Calculated properties

formula  space group  case  theory  remark  γ_surf [J m⁻²]
Sc3TeSe  P21/m  (010) surface, 7.8 Å film  PBEsol  -  1.1
MgGa₃ intermetallic  Pm3̄m  (1 1 1) face, 11.9 Å film  LDA  doubtful: it includes the strain energy of another functional's geometry  0.7
Ta₂Cr intermetallic  I4/mmm  (0 0 1) face, 4.8 Å film  HSE06  doubtful: it includes the strain energy of another functional's geometry  2.7
cobalt antimonide (Co₂Sb₃)  R3̄c  (101̄1) face, 10.5 Å film  HSE06  doubtful: it includes the strain energy of another functional's geometry  1.3
MgRb₂Cl₂I₂ (1 0 0)  I4/mmm  12.7 Å film  SevenNet-l3i5+D3(BJ) (machine-learned potential)  -  0.3
barium magnesium germanide (BaMgGe)  P2₁3  (1 1 0) face, 5.1 Å film  PBEsol  -  0.6
CuInSn₂ intermetallic  P4/mmm  (1 1 0) face, 9.1 Å film  HSEsol  doubtful: it includes the strain energy of another functional's geometry  0.5
Ca₅Mg₄Al intermetallic  P4/mmm  (1 1 0) face, 8.2 Å film  MS0  doubtful: it includes the strain energy of another functional's geometry  0.6